At the rev-vdW-DF2 level, the reaction HfH(NH2)F* → Hf(NH2)F* + H* on Hf/N-terminated HfN(100) (remark: this method missed its lab check) shows an activation energy from the adsorbed reactant of 0.68 eV.
At the optB88-vdW//rev-vdW-DF2 level, the elementary step RhCl(CO)2* → RhCl(CO)* + CO* on Rh(211) at an O precoverage of 7.5 nm⁻² (1.07 nm² surface supercell) (remark: the same calculation in rev-vdW-DF2 missed its lab check on clean surfaces' barriers; the layer rearranges into a higher form than its reference, and a lower one may exist; the barrier may be too high, as the path starts above the reactants' lowest state) shows an activation energy from the adsorbed reactant of 0.57 eV.
At the rev-vdW-DF2 level, the reaction Ru(C6H6)(chd)* → Ru(cyclo[CH2CHCHCHCHCH])(C6H6)* + H* on Al-terminated RuAl(100) precovered with 1.9 CH3CH(CH2)CH3 per nm² (1.61 nm² cell, chd: 1,3-cyclohexadiene) (remark: this method missed its lab check on clean surfaces' barriers) shows an activation energy from the adsorbed reactant of 1.09 eV and an apparent activation barrier, referenced to the gas-phase reactant of 0.31 eV.
According to r2SCAN+rVV10//rev-vdW-DF2, CH3CH2OH(ads) → CH3CHOH(ads) + H(ads) on the Pt(111) surface (remark: the same calculation in rev-vdW-DF2 missed its lab check) has an activation energy from the adsorbed reactant of 0.58 eV and an apparent activation barrier, referenced to the gas-phase reactant of -0.30 eV.